Computed values

* AuUCsSe3 (Cmcm), (110)-oriented surface, 8.0 Å film: DFT (r2SCAN) magnetic moment per atom 0.33 μ_B/atom